Calculations on SrIr5Ge3 (space group P4/nmm) with r²SCAN yield a volume of 16.6 Å³ per atom.
With r2SCAN+U, we obtain for NiMo2O4 (space group Cc) a volume of 11.9 Å³ per atom.
Calculations on MgHgZn2Te4 (space group I-4) (light: sun, lifetime: 1, gap: HSE06, bands: semilocal) with a photovoltaic cell's simulation (drift-diffusion, with HSE06's gap and AMSET on r2SCAN's bands) yield a cell efficiency in sunlight of 18.9 %, an open-circuit voltage in sunlight of 0.88 V, a short-circuit current per watt in sunlight of 270 mA/W and a fill factor in sunlight of 79 %.
With r²SCAN, we obtain for Fe2InIrO6 (space group #164) a shear modulus of 74 GPa and a Young's modulus of 197 GPa.